DFT results

BaZnSnS4 [Fdd2] was studied in DFT (r2SCAN), where its E_form equals -1.24 eV/atom.

Within DFT (r2SCAN), LiU3O8 [Amm2] is found to have a maximum local magnetic moment of 0.89 Bohr magnetons, a saturation magnetic polarisation J_s of 0.00 T and an energetic preference for ferromagnetism over the lowest-lying alternative ordering of -8 meV per magnetic atom.